2H-SiC in P63mc, +1.2% uniaxial strain along [1-100] by HSE06@PBE -> calculated band gap 3.19 eV [experiment: unstrained SiC (2H, P63mc): band gap = 3.2 eV]